First-principles data

[PET-OMat-S (machine-learned potential)] 2H-TaSe2 in P63/mmc, Nb replacing Ta, site fraction 1/8 (remark: doubtful: it includes the strain energy of another functional's geometry): energy of substitution = 0.0 eV
[DFT-PBEsol] 6H-BaFeO3, Y replacing Ba (site 2 of 2), site fraction 1/6: energy of substitution = -1.2 eV
[PET-OMAD-S (machine-learned potential)] Pb3CdSnTe5 in Cm, In replacing Pb (site 2 of 3), site fraction 1/9: energy of substitution = 0.2 eV
[DFT-PBEsol] In4Ga3As3Sb4 in P1, Te replacing As (next to 4 In), site fraction 1/6 (remark: doubtful): energy of substitution = 0.2 eV
[DFT-PBEsol] CaOF in C2/m, N replacing O, site fraction 1/8: energy of substitution = 3.1 eV
[MS-B86bl] WMo7 in R-3m, Nb replacing Mo (site 1 of 3), site fraction 1/28 (remark: doubtful: it includes the strain energy of another functional's geometry): energy of substitution = -0.4 eV
[DFT-r2SCAN] Zn4S3Te in Amm2, Se replacing Te, site fraction 1/4: energy of substitution = -1.0 eV
[PBEsol+D3] wurtzite-derived MgGeN2, Bi replacing Mg, site fraction 1/8 (remark: doubtful: it includes the strain energy of another functional's geometry): energy of substitution = 6.0 eV
[DFT-r2SCAN] In3PAs2 in P21, Ge replacing In (site 2 of 3), site fraction 1/12 (remark: doubtful): energy of substitution = 1.5 eV
[PET-MAD-S 1.6 (machine-learned potential)] MgIn8 in I4/mmm, Sn replacing Mg, site fraction 1/4: energy of substitution = 0.5 eV
[DFT (LDA)] Cu4InSb in F-43m, Cd substituting for Sb, 1 in 4 (remark: doubtful: it includes the strain energy of another functional's geometry): energy of substitution = -0.6 eV
[MACE-MPA-0 (machine-learned potential)] Pt2Cu3 in C2/m, Co replacing Pt, site fraction 1/12: energy of substitution = 0.6 eV